Calculated properties

* Ti2NbVO8 (No. 35), at 6 GPa: r²SCAN magnetic moment 0.2 μB/atom
* VW2MoS8 (No. 156): LDA magnetic moment 0.0 μB/atom